Simulation summary

Formula & Symmetry & Case & Functional & Remark & Result \\
\hline
cubic RuAl & Pm-3m, #221 & (110) biaxial tension, equal in-plane strains, zero out-of-plane normal stress & DFT-r2SCAN & run without spin, though a magnetic state lies lower at the highest stress & stiffness of the softest long-wavelength acoustic wave (at 6% biaxial strain) 64.4 GPa \\
cubic Cu & Fm-3m, #225 & constant hydrostatic P = 8 GPa, tension ∥ [100], other σij relaxed, σ and ε referenced to the state under P alone & DFT-r2SCAN & - & stiffness of the softest long-wavelength acoustic wave (at 7.5% tensile strain) 4.2 GPa \\
cubic GaAs & F-43m, #216 & [210] tensile deformation with full transverse and shear relaxation & DFT-r2SCAN & - & stiffness of the softest long-wavelength acoustic wave (at 20% tensile strain) 7.4 GPa \\
cubic Rh & Fm-3m, #225 & (111) biaxial tension, equal in-plane strains, zero out-of-plane normal stress & DFT-r2SCAN & run without spin, though a magnetic state lies lower at the highest stress; past the first instability in r2SCAN & stiffness of the softest long-wavelength acoustic wave (at 10% biaxial strain) 23.8 GPa; stiffness of the softest long-wavelength acoustic wave (at 12% biaxial strain) 6.1 GPa \\
cubic Al & Fm-3m, #225 & (110) biaxial tension, equal in-plane strains, zero out-of-plane normal stress & DFT-r2SCAN & past the first instability in r2SCAN & stiffness of the softest long-wavelength acoustic wave (at 14% biaxial strain) -0.6 GPa \\
NiSi & Pnma & MnP-type structure, axes b < a < c, in shear on (100) along [010], other stresses relaxed & DFT-r2SCAN & - & stiffness of the softest long-wavelength acoustic wave (at 10.5% shear strain) 19.9 GPa \\
PtAl2 & Fm-3m & fluorite-type structure, in tension along [100], other stresses relaxed & DFT-r2SCAN & - & stiffness of the softest long-wavelength acoustic wave (at 7.5% tensile strain) 9.5 GPa \\
hexagonal TaN & P-6m2, #187 & WC-type phase, under pure shear stress on (11-22) along [11-2-3] & DFT-r2SCAN & - & stiffness of the softest long-wavelength acoustic wave (at 24.5% shear strain) 10.8 GPa \\
cubic TiN & Fm-3m, #225 & sheared along [1-10] on the (110) plane with hydrostatic pressure held at 8 GPa, remaining stresses relaxed, stress and strain referenced to the hydrostatically compressed crystal & DFT-r2SCAN & - & stiffness of the softest long-wavelength acoustic wave (at 10.5% shear strain) 128.5 GPa \\
cubic C & Fd-3m, #227 & constant hydrostatic P = 4 GPa, tension ∥ [100], other σij relaxed, σ and ε referenced to the state under P alone & DFT-r2SCAN & past the first instability in r2SCAN & stiffness of the softest long-wavelength acoustic wave (at 32.5% tensile strain) -7.2 GPa \\
WSi2 & I4/mmm & C11b structure, in compression along [001], other stresses relaxed & DFT-r2SCAN & past the first instability in r2SCAN & stiffness of the softest long-wavelength acoustic wave (at 18% compressive strain) 16.2 GPa; stiffness of the softest long-wavelength acoustic wave (at 20% compressive strain) -59.6 GPa; stiffness of the softest long-wavelength acoustic wave (at 30% compressive strain) -331.9 GPa \\
cubic NiAl & Pm-3m, #221 & (111) biaxial tension, equal in-plane strains, zero out-of-plane normal stress & DFT-r2SCAN & past the first instability in r2SCAN & stiffness of the softest long-wavelength acoustic wave (at 10% biaxial strain) 12.6 GPa; stiffness of the softest long-wavelength acoustic wave (at 16% biaxial strain) -4.1 GPa \\
hexagonal GaN & P63mc, #186 & hexagonal wurtzite, compressive loading parallel to [2-1-10], cell otherwise free to deform & DFT-r2SCAN & past the first instability in r2SCAN & stiffness of the softest long-wavelength acoustic wave (at 16% compressive strain) -5.4 GPa; stiffness of the softest long-wavelength acoustic wave (at 26% compressive strain) -117.0 GPa \\